Q: What does PET-OMat-S (machine-learned potential) give for AgCrRh₂ [P4/mmm, tetragonal]?
A: The softest optical mode frequency at q = 0 (negative if unstable) is 90.17 1/cm.

Task: estimate the optB88-vdW result for Ba2NiPtRu2Ge4 [P-4m2] (+1.5% biaxial strain in the (001) plane).
Answer: computed VBM–CBM gap 0.00 eV